PBEsol ΔSCF on r2SCAN+rVV10 geometries predicts that a C atom (in C4H10AlO3; bonded to 2 H, O and C) of the adsorbed product of the step O-AlEt2* + O3 → O-AlEt(CH2CH2-OOOH)* (earlier: AlEt3 monomer binds at O-H and loses Et as C2H6) on hydroxylated α-Al2O3(0001), with 15.3 bridging OH per nm² (coverage 0.73 per nm²) (remark: its lab check passed, but had no case like this; the product may have lower forms) has a core-level C 1s binding energy (from the vacuum level of the adsorbate-free surface, calibrated to one measured line) of 290.35 eV.

HSE06 ΔSCF on r2SCAN+rVV10 geometries predicts that a C atom (bonded to 3 H and C) of intact adsorbed acetic acid on amorphous HfO2 with 6.7 F atoms/nm² (0.84 nm⁻² coverage) (remark: its lab check passed, but had no case like this; one small patch, and a learned potential made the glass; the surface is metastable, as it has a lower form; at best metastable, as a reacted form is lower; a bond of the surface opens) has a core-level C 1s binding energy (from the vacuum level of the adsorbate-free surface, calibrated to one measured line) of 291.65 eV.

r2SCAN ΔSCF on r2SCAN+rVV10 geometries predicts that a C atom (bonded to 3 H and N; one of 4 alike) of intact adsorbed Zr(NEtMe)4 on dehydrated amorphous SiO2 surface exposing strained silicon atoms and bearing 1.4 free OH groups per square nanometer (0.69 nm⁻² coverage) (remark: its lab check passed, but had no case like this; one small patch, and a learned potential made the glass; the surface is metastable, as it has a lower form; at best metastable, as a reacted form is lower) has a core-level C 1s binding energy (from the vacuum level of the adsorbate-free surface, calibrated to one measured line) of 291.08 eV.

r2SCAN ΔSCF on r2SCAN+rVV10 geometries gives a C atom (in C12H35HfN4; bonded to 3 H and N; one of 4 alike) of reacted Hf(NEtMe)4 (turned into C12H35HfN4 (with H3 from the slab, on O)) on TiN(111) with a mixed O/OH termination (O:OH = 2:1) filling all sites of the next N layer (0.62 nm⁻² coverage) (remark: its lab check passed, but had no case like this; an idealized termination; other products may be lower; the hole is probably overscreened in this small cell) a core-level C 1s binding energy (from the Fermi level, calibrated to one measured line) of 287.05 eV.

HSE06 ΔSCF on r2SCAN+rVV10 geometries gives a C atom (bonded to 3 H and N; one of 6 alike) of intact adsorbed ZrCp(NMe2)3 on bare monoclinic ZrO2(-111) (coverage 0.75 per nm²) (remark: its lab check passed, but had no case like this) a core-level C 1s binding energy (from the vacuum level of the adsorbate-free surface, calibrated to one measured line) of 290.65 eV.

RPBE ΔSCF on r2SCAN+rVV10 geometries predicts that a C atom (bonded to 3 H and S; one of 2 alike) of intact adsorbed Me2S2 on clean Cu(111) (1.14 nm⁻² coverage) (remark: its lab check passed, but had no case like this; at best metastable, as a reacted form is lower) has a core-level C 1s binding energy (from the Fermi level, calibrated to one measured line) of 285.46 eV.